DFT results

Compound; System; Functional; Remark; Intensity-weighted band center in the harmonic approximation [cm-1]; Harmonic frequency ω of the deuterated analog (D for H) [cm-1]
α-cristobalite SiO2(101) with 4.9 single silanols per nm²; "band of the Si-O stretch of OH bonded to Si (mixed with the motion of the slab's own bonds; the higher in wavenumber of 2 such; 2 modes per cell) at the reacting site after the step O-SiMe3* + SiH2Cl2 → O-SiH2Cl* + SiMe3Cl (earlier: SiMe3(NMe2) binds at O-H and loses NMe2 as HNMe2), 1.6 nm² cell"; r2SCAN+rVV10; "such values missed their lab check in r2SCAN+rVV10; the product may have lower forms"; 958; 931